First-principles data

- ThIrI (No. 164): r2SCAN+rVV10 formation energy per atom -1.12 eV per atom
- Ba₂Ga₂Rh₂F₃ (No. 129): r2SCAN meta-GGA net magnetization 0.00 Bohr magnetons per atom